Computed values

PET-OMAD-S (machine-learned potential) predicts that ZrHfSi2 (Amm2) (remark: without LO-TO splitting) has a highest optical phonon frequency at Γ of 399 cm-1.

r2SCAN meta-GGA predicts that AlCuYCa (F-43m) (using the CaYCuGa cell parameters) (remark: without LO-TO splitting) has a highest optical phonon frequency at Γ of 260 cm-1.

PET-OMat-S (machine-learned potential) predicts that MnCo2Ge (Fm-3m) (remark: without LO-TO splitting) has a highest optical phonon frequency at Γ of 265 cm-1.

r2SCAN meta-GGA predicts that In4NSbPAs (Cm) (remark: without LO-TO splitting) has a highest optical phonon frequency at Γ of 494 cm-1.